At the r²SCAN+rVV10 level, an α-In2Se3-type monolayer of In2Se2Te (Se-In-Se-In-Te from the bottom) (the polar form is the one with its fourfold metal below, uniform polarization reversal at fixed lattice, starting with the fourfold metal below and sixfold above, s is the path length over all atoms) (remark: not checked against measurements; rough, as the gap is nearly or fully closed) shows a middle anion height relative to the mean metal height, up positive, at s = 0.38 Å of 0.43 Å, a middle anion height relative to the mean metal height, up positive, at s = 0.77 Å of 0.39 Å, a middle anion height relative to the mean metal height, up positive, at s = 1.16 Å of 0.33 Å, a middle anion height relative to the mean metal height, up positive, at s = 1.54 Å of 0.26 Å, a middle anion height relative to the mean metal height, up positive, at s = 1.93 Å of 0.17 Å and a middle anion height relative to the mean metal height, up positive, at s = 2.34 Å of 0.07 Å.